Computed values

Q: What does r2SCAN+U give for trigonal Ba₃SrFe₂O₉ [P-3m1, trigonal]?
A: The average Bader volume of Ba is 22.1 Å3, the average Bader volume of Sr is 14.7 Å3, the average Bader volume of Fe is 6.6 Å3 and the average Bader volume of O is 12.8 Å3.

Q: What does r2SCAN+rVV10 give for SrPd2Bi3 [C2/m]?
A: The average Bader volume of Sr is 19.6 Å3, the average Bader volume of Pd is 23.6 Å3 and the average Bader volume of Bi is 30.0 Å3.